{"formula": "orthorhombic ordered Hg0.25Mg0.75Se0.25Te0.75", "sg": "Amm2", "xc": "DFT-r2SCAN", "computed band gap [eV]": 1.43}
{"formula": "monoclinic AsNO", "sg": "Cc", "xc": "N12", "cell volume per atom [Å3/atom]": 15.3}
{"formula": "orthorhombic bismuth phosphate", "sg": "Cmcm", "xc": "DFT-r2SCAN", "lowest zone-center optical phonon frequency (negative if imaginary) [cm-1]": -39.49, "mean electronic dielectric constant ε∞": 3.931, "static refractive index n(0) averaged over directions": 1.983}
{"formula": "orthorhombic nickel diphosphide", "sg": "Pnnm", "xc": "DFT-PBEsol", "remark": "without LO-TO splitting", "highest optical phonon frequency at Γ [cm-1]": 455}
{"formula": "chalcopyrite copper gallium diselenide", "sg": "I-42d", "xc": "DFT-PBEsol", "incompressibility [GPa]": 71, "experiment": "bulk modulus 71 GPa (chalcopyrite)"}
{"formula": "rhombohedral Sr4Te3", "sg": "R-3m", "case": "uniaxial [11-20] strain of -2%", "xc": "DFT-HSE06", "energy difference ΔE with respect to the unstrained lattice [meV atom⁻¹]": 2.001, "uniaxial normal stress (compression negative) [GPa]": -0.795}
{"formula": "In2Al2AsSb3", "sg": "P-4m2", "xc": "DFT-PBEsol", "average electron effective mass [m_0]": 0.03}
{"formula": "cubic AgTl2AlF6", "sg": "Fm-3m", "xc": "DD-RSH-CAM+SOC", "computed lowest direct band-gap energy E_dir [eV]": 6.776}